First-principles data

Sr2ZrSnO6 (Fm-3m) was studied in DFT (r2SCAN), where its O 2p orbital occupancy per atom equals 5.1 and its VBM-referenced center of mass of the occupied O 2p partial DOS equals -1.87 eV.